First-principles data

Within r²SCAN, the (001) surface of Ag4WO4 in I4/mmm (7.3 Å film) is found to have an electron affinity (EA) of 4.89 eV.